DFT results

Formula & Space group & System & Functional & Remark & Result \\
\hline
Nb₆PtGa & I4/mmm, No. 139 & (100) face, 7.1 Å slab & r²SCAN & - & E_vac − EF 4.56 eV \\
Fe₆BGe₂ & P6̄2m, No. 189 & - & r²SCAN & - & cell volume per atom 11.4 Å^3/atom \\
CaCu2O3 & Pmmn & - & r2SCAN+D3(BJ)+SOC & - & near-Fermi-level density of states (DOS, window half-width ≈ 0.4 eV) 0.274 states/eV per atom \\
SrAuP & I4̄m2, No. 119 & (100) face, 6.4 Å slab & MACE-MPA-0 (machine-learned potential) & - & specific surface energy 0.76 J m-2 \\
CaPS₃ & R3̄, No. 148 & two-dimensional crystal, 1-layer & r2SCAN+D3(BJ) & - & directionally averaged hole effective mass (harmonic mean) 1.976 m₀ \\
Mg₂Pt₄AlSi₃ & P4̄m2, No. 115 & neutral V(Pt) center (site 1 of 3), 40-atom host supercell & r²SCAN & - & near-Fermi-level density of states (DOS, window half-width ≈ 0.4 eV) 0.395 states/eV per atom \\
SrPd₂Si₂ & I4/mmm, No. 139 & (100) face, 6.4 Å slab & PBEsol & - & E_vac − EF 3.64 eV \\
Mg₂In₃ & R3̄m, No. 166 & - & PET-MAD-S 1.6 (machine-learned potential) & - & lowest zone-center optical phonon frequency (negative if imaginary) 33.11 cm⁻¹ \\
YNiAl5 & P4/mmm & Hf substituting for Y, 16.7% Hf & r2SCAN+rVV10 & - & near-Fermi-level density of states (DOS, window half-width ≈ 0.4 eV) 0.300 states/eV per atom \\
TiPtPd & Pnma, No. 62 & - & HISS & - & near-Fermi-level density of states (DOS, window half-width ≈ 0.4 eV) 0.402 states/eV per atom \\
RuFeIr₃ & C2/m, No. 12 & (001) face, 10.2 Å slab & r²SCAN & doubtful: it includes the strain energy of another functional's geometry & specific surface energy 3.00 J m-2 \\
Ag2Cu2In & R-3m & (10-11) surface, 10.0 Å film & LDA & doubtful: it includes the strain energy of another functional's geometry & specific surface energy 0.83 J m-2 \\